| Formula | Symmetry | Functional | Enthalpy of formation [eV/atom] |
|---|---|---|---|
| Zn2As2O7 | C2/c | MACE-MPA-0 (machine-learned potential) | -1.46 |